| compound | system | theory | remark | result |
|---|---|---|---|---|
| clean GaAs(110) slab | surface As atom (bonded to 3 Ga, and to Mo of the adsorbate; 0.3 Å below the adsorbate-free surface's top heavy atom) beside intact adsorbed MoO2Cl2, 0.74 nm⁻² coverage | r2SCAN ΔSCF on r2SCAN+rVV10 geometries | its lab check passed, but had no case like this | binding energy offset of the arsenic 3d5/2 photoemission peak from the substrate's own peak 0.27 eV; initial-state part of BE(As 3d5/2) − BE(substrate As 3d5/2) 0.28 eV; screening component of the substrate-referenced arsenic 3d5/2 binding-energy shift -0.01 eV |
| clean (111) surface of rhodium | As atom (bonded to 3 H, and to Rh of the surface) of intact adsorbed AsH3, 1.01 nm⁻² coverage | r2SCAN ΔSCF on r2SCAN+rVV10 geometries | not checked against measurements; at best metastable, as a reacted form is lower | As 3d5/2 binding energy shift relative to As bonded to 3 H in gas-phase AsH3, with the work function of the adsorbate-free surface added -1.29 eV; initial-state As 3d5/2 CLS vs As bonded to 3 H in AsH3(g), after adding Φ of the adsorbate-free surface 1.95 eV; core-hole screening part of ΔEB(As 3d5/2) relative to As coordinated by 3 H in AsH3(g), with the adsorbate-free work function Φ added -3.24 eV |